Simulation summary

r²SCAN + a wind-force scattering model gives the impurity-diffusion jump of one niobium atom into a neighboring molybdenum vacancy in Mo [Im-3m] (2.73 Å hop along (0.5, 0.5, 0.5) in fractional coordinates) (remark: this method missed its lab check; its sign is often wrong in transition metals) a wind effective charge–resistivity product K for current along the hop direction (negative if the atom is pushed with the electrons) of 76 micro-ohm cm.
r²SCAN + a wind-force scattering model gives the impurity-diffusion jump of one rhenium atom into a neighboring ruthenium vacancy in Ru [P6_3/mmc] (2.7 Å hop along (1, 1, 0) in fractional coordinates) (remark: this method missed its lab check; its sign is often wrong in transition metals) a wind effective charge–resistivity product K for current along the hop direction (negative if the atom is pushed with the electrons) of 184 micro-ohm cm.